Computed values

Crystal	Space group	Case	Theory	Remark	Directionally averaged electron mobility in the plane of the applied strain at T = 300 K [cm²/(V s)]	300 K hole mobility in the direction normal to the strained plane [cm²/(V s)]
tetragonal GaBP2	P-4m2, tetragonal	-1.5% biaxial strain in the (001) plane	PBEsol on HSE06 bands+SOC	doubtful	940.3	744.4